Simulation summary

## tetragonal Pt3 Zn1 (space group I4/mmm, tetragonal), constrained to the Ir3Zn lattice
DFT-LDA results
calculated VBM–CBM gap: 0.0 eV

## trigonal Ge1 Pb1 Si4 (space group P3m1, trigonal)
DFT (r2SCAN) results
remark: without LO-TO splitting
maximum zone-center phonon frequency (no LO-TO splitting): 473 cm^-1

## Pb4Sn2SeSTe4 (space group Cm)
DFT (r2SCAN) results
B_0: 29 GPa

## cubic In1 Ni1 Pd1 Sc1 (space group F-43m, cubic)
DFT (PBEsol) results
heat of formation: -0.6 eV atom⁻¹

## cubic Ag3 F1 O4 S1 (space group P-43m, cubic)
DFT (PBEsol) results
heat of formation: -0.9 eV atom⁻¹

## tetragonal Mo1 Ni1 (space group P4/nmm, tetragonal), constrained to the TaNi lattice
HISS results
lowest zone-center optical phonon frequency (negative if imaginary): -244.7 cm^-1

## tetragonal Ag4 Te4 Ti1 (space group I-42m, tetragonal)
GAM results
remark: without LO-TO splitting
maximum zone-center phonon frequency (no LO-TO splitting): 211 cm^-1

## AgAl (space group Pmmn)
DFT (PBEsol) results
DOS near E_F (about ±0.4 eV): 0.254 states/eV per atom
G_VRH: 41.85 GPa
modulus of elasticity (Hill average): 111.0 GPa
Poisson's ratio (Voigt–Reuss–Hill average): 0.326
longitudinal acoustic velocity (polycrystalline average): 4.829 km/s
aggregate shear-wave velocity V_S: 2.452 km/s

## monoclinic Cd1 Hg1 Mg1 Mn1 O4 (space group Cm, monoclinic)
PET-OMat-S (machine-learned potential) results
remark: not the ground state
mean atomic volume: 15 Å³/atom

## CsRbAgSb (space group Ama2)
DFT (PBEsol) results
aggregate shear-wave velocity V_S: 1.153 km/s
Debye temperature Θ_D from the average sound velocity: 114.0 K

## tetragonal Ni1 Rh5 (space group P4/mmm, tetragonal), uniaxially strained by -2% along [001]
hybrid DFT (HSE06) results
lowest zone-center optical phonon frequency (negative if imaginary): 104.0 cm^-1

## orthorhombic Au2 Se3 Si1 (space group Cmc21, orthorhombic)
BLYP results
average electron effective mass: 0.44 m_0

## Rb4NaH5 (space group R-3m)
hybrid DFT (HSE06) results
calculated smallest direct gap: 3.944 eV
directional harmonic mean hole mass ⟨1/m_h*⟩⁻¹: 1.566 m_0
G_VRH: 6.27 GPa
modulus of elasticity (Hill average): 16.21 GPa
c11: 18.94 GPa
c12: 12.45 GPa

## monoclinic Ga1 La1 Pd1 (space group C2/m, monoclinic)
DFT (PBEsol) results
lowest zone-center optical phonon frequency (negative if imaginary): 74.75 cm^-1
λ_e-ph: 0.614
electronic mean free path ℓ at room temperature: 3.603 nm

## tetragonal Ag2 Cu1 Nb1 (space group P4/mmm, tetragonal), constrained to the NbRu2Cu lattice
HISS results
calculated VBM–CBM gap: 0.0 eV

## rhombohedral Na4 P2 Sr1 (space group R-3m, rhombohedral)
PET-MAD-S 1.6 (machine-learned potential) results
B_0: 33 GPa